Computed values

formula; space group; theory; result
L21 Ru₂MnGe; -; DFT (PBE); E_form -0.24 eV atom⁻¹
NaAlGe; P4/nmm; vdW-DF2; "longitudinal velocity of sound 4.17 km/s; transverse sound speed c_T 2.29 km/s; Debye temperature 265 K"